Calculated properties

formula; symmetry; case; functional; result
V-Ni-Sn compound VNi2Sn; Fm-3m; keeping the NbNi2Sn lattice; DFT (PBEsol); lowest q = 0 optical phonon frequency ν_opt (minus sign if imaginary) 79.13 cm-1
barium scandium silver oxide Ba2ScAgO4; P4/mmm; -; r2SCAN+D3(BJ)-ATM; "lowest q = 0 optical phonon frequency ν_opt (minus sign if imaginary) 80.40 cm-1; one-third of the trace of the high-frequency dielectric tensor 4.493; direction-averaged n(0) 2.120; linear birefringence (e-ray index minus o-ray index) 0.073"
tin lead selenide SnPb2Se3; P-3m1; -; DFT (PBEsol); lowest q = 0 optical phonon frequency ν_opt (minus sign if imaginary) 42.70 cm-1
Ag2BaMgO8V2; P-3; +2.25% axial strain along [1-100] at fixed cross-section; hybrid DFT (HSE06); lowest q = 0 optical phonon frequency ν_opt (minus sign if imaginary) 33.57 cm-1